Calculated properties

MS0 gives SnOsTaLi (No. 216) a harmonic average of the effective mass of holes over crystal directions of 0.475 m0.